Q: What does RPBE//rev-vdW-DF2 give for HBr* → Br* + H* on N-precovered Mo(110) (8.0 N/nm²) (A = 1.12 nm²) (remark: the layer rearranges into a higher form than its reference, and a lower one may exist; the barrier may be far too high, as the top wasn't joined to the reactant; no saddle, as the path falls straight to the products)?
A: The maximum energy along the proposed path relative to the separately adsorbed products is 1.47 eV.